AgP2S6Sc (space group No. 163), nanosheet, 2 layers
functional: r²SCAN
conduction band minimum below the vacuum level: 4.13 eV

cuprite cuprous oxide(111) surface, 12.2 Å film
functional: r²SCAN
conduction band minimum below the vacuum level: 4.08 eV
experiment: Cu2O (cuprite, Pn-3m): electron affinity 3.1 eV (300 K, approximate value)

In2AsSb (space group P3m1), (11-20) surface, 9.1 Å film
functional: GGA-PBE
conduction band minimum below the vacuum level: 4.02 eV

GeSb2Se2Te2 (space group No. 160), nanosheet, 1 layer
functional: optB86b-vdW
remark: doubtful
conduction band minimum below the vacuum level: 5.04 eV

CdI2 (cadmium iodide), Ga replacing Cd in a sheet, 1 in 12
functional: rSCAN
conduction band minimum below the vacuum level: 5.23 eV

WSeS (tungsten sulfoselenide) (space group No. 12), nanosheet, 3 layers
functional: PBE+D3(BJ)
conduction band minimum below the vacuum level: 3.86 eV

NbO7ScY2(010) surface (space group No. 8), 4.8 Å film
functional: GGA-PBE
conduction band minimum below the vacuum level: 1.79 eV

HgTe (mercury telluride), (110)-oriented slab, about 12 Å thick
functional: GGA-PBE
conduction band minimum below the vacuum level: 4.38 eV

AsGa3P2(010) surface (space group No. 44), 5.9 Å film
functional: HSE06@PBE
conduction band minimum below the vacuum level: 4.66 eV

ordered Mg0.5Zn0.5O(110) surface (space group No. 123), 4.2 Å film
functional: PBE+D3
conduction band minimum below the vacuum level: 3.41 eV

YCl3 (yttrium chloride) (space group No. 12), nanosheet, 2 layers
functional: r2SCAN+D3(BJ)
conduction band minimum below the vacuum level: 3.27 eV

monoclinic arsenic telluride, nanosheet, 1 layer
functional: r²SCAN
conduction band minimum below the vacuum level: 4.14 eV

ordered In0.5Ga0.5S0.5Se0.5 (space group No. 160), nanosheet, 3 layers
functional: LDA
remark: doubtful
conduction band minimum below the vacuum level: 4.15 eV

vacancy-ordered double perovskite cesium hexabromostannate(111) surface, 6.2 Å film
functional: RPBE
conduction band minimum below the vacuum level: 4.20 eV

SnSi3 (space group R3m), (11-20) surface, 6.1 Å film, hydrogen-capped
functional: RPBE
conduction band minimum below the vacuum level: 3.17 eV

Ag2BaS4Sn(001) surface (space group No. 23), 4.2 Å film
functional: GGA-PBE
conduction band minimum below the vacuum level: 3.79 eV